Calculated properties

When monoclinic AgPd7O12 (#10) is calculated with r²SCAN+U, the calculated VBM–CBM gap is 0.1 eV. We ran r2SCAN meta-GGA on monoclinic Li3Hf9Ni3Pd5PtAl3Sn6 (#8) and found that its E-modulus is 188 GPa. We ran r²SCAN+rVV10 on hexagonal Ca2MgTe3 (#193) and found that its magnetic moment is 0.0 μ_B/atom. We ran HSEsol on triclinic Hf4AsN4Te (#2) and found that its calculated min. direct gap is 1.73 eV, its calculated Eg^SOC is 1.59 eV, its ρ is 9.18 g cm⁻³ and its energy relative to the most stable decomposition products is 21 meV/atom. We ran r2SCAN meta-GGA on orthorhombic RuNb8O9 (#47) and found that its calculated VBM–CBM gap is 0.0 eV. We ran DFT (PBEsol) on orthorhombic Y3OsC (#63) and found that its calculated VBM–CBM gap is 0.0 eV. We ran r²SCAN+rVV10, without spin-orbit coupling, averaged at 300 K, over all directions on monoclinic Pb17BiTi6O36 (#8) and found that its ⟨mh*⟩ is 10.73 m_e. We ran r²SCAN+rVV10 on orthorhombic TlAsO2 (#57) and found that its calculated min. direct gap is 2.16 eV. We ran r2SCAN meta-GGA on rhombohedral Rh5Pd3Sn2 (#166) and found that its enthalpy of formation is -0.3 eV/atom. When a (21-30)-oriented surface of NiAs-type IrSb is calculated with r2SCAN meta-GGA, the γ_surf is 1.1 J/m2. We ran r2SCAN meta-GGA on the (0001) surface of NbPd3 (P63/mmc) and found that its γ_surf is 1.8 J/m2. When orthorhombic Ba2MoO5 (#33) is calculated with r2SCAN meta-GGA, the enthalpy of formation is -2.8 eV/atom. When the (0001) surface of Ga4GeSiTe4 (P3m1) is calculated with r²SCAN+rVV10, the γ_surf is 0.1 J/m2. We ran r2SCAN meta-GGA on a (0001)-oriented surface of rhombohedral CoIr2Pd (#160) (slab: large) and found that its *H2O adsorption energy ΔE from r2SCAN is -0.53 eV. When monoclinic Li2PbO2 (#15) is calculated with r2SCAN meta-GGA, the calculated VBM–CBM gap is 2.5 eV. We ran r2SCAN meta-GGA on monoclinic YPaO4 (#12) and found that its volume per atom is 13 Å^3/atom. When a (11-20)-oriented surface of trigonal CuMg3AlTe5 (#156) is calculated with r²SCAN+rVV10, the γ_surf is 0.5 J/m2. When Cu3PO4 (I-42m) is calculated with r2SCAN meta-GGA, the ρ is 5.32 g cm⁻³, the cohesive energy (E_coh) is 4.49 eV/atom and the density of states at the Fermi level is 0.096 per eV per atom. When a (11-20)-oriented surface of hexagonal Pd2HfGa (#194) is calculated with DFT (PBEsol), the WF is 4.6 eV. When a (210)-oriented surface of orthorhombic tetraarsenic trisulfide (#62) is calculated with r²SCAN+rVV10, the γ_surf is 0.2 J/m2. When trigonal LaSnAsO (#164) is calculated with HSE06 hybrid DFT, the calculated min. direct gap is 0.74 eV. When triclinic Ta48ReSi15 (#1) is calculated with r2SCAN meta-GGA, the magnetic moment is 0.0 μ_B/atom. We ran r²SCAN+rVV10 on monoclinic ThZrBi (#12) and found that its shear modulus is 35 GPa and its E-modulus is 93 GPa. We ran r2SCAN meta-GGA on a (100)-oriented surface of orthorhombic SrTaO3 (#62) and found that its γ_surf is 1.3 J/m2. When rhombohedral ScGeS3 (#148) is calculated with r2SCAN meta-GGA, the magnetic moment is 0.0 μ_B/atom. We ran HSE06 hybrid DFT on orthorhombic BaLaHfTaO4N2 (#36) and found that its calculated min. direct gap is 2.89 eV and its calculated Eg^SOC is 2.84 eV. We ran r²SCAN+rVV10 on CsPt4Cd2In5 (P4/nmm) and found that its ρ is 10.11 g cm⁻³, its cohesive energy (E_coh) is 3.88 eV/atom and its density of states at the Fermi level is 0.30 per eV per atom. When monoclinic Be2Si2SbAs3 (#5) is calculated with r2SCAN meta-GGA, the magnetic moment is 0.0 μ_B/atom. When CeHf7O16 (P1) is calculated with r2SCAN meta-GGA, the calculated VBM–CBM gap is 2.1 eV. When orthorhombic CsKCu2TeS (#59) is calculated with HSE06 hybrid DFT, the calculated min. direct gap is 2.48 eV. In the lab, SiC (F-43m) shows a shear modulus of 191 GPa (β) and a Young's modulus of 390 GPa (β, zincblende, approximate). We ran r²SCAN+rVV10 on 3C-SiC (F-43m) and found that its shear modulus is 203 GPa and its E-modulus is 470 GPa. We ran r²SCAN+U+rVV10 on triclinic Cu2TaO4Cl (#2) and found that its ρ is 6.63 g cm⁻³.